Computed values

r2SCAN with semicore states predicts that an O atom (bonded to 1 In, 1 Ga and 1 Zn at 1.87 to 2.14 Å) in amorphous InGaZnO4 with a low mass density of 4.75 g cm⁻³ (defect-free, quenched sample 3) (remark: such values missed their lab check; a learned potential made the glass) has a C_Q(¹⁷O) of 4.89 MHz.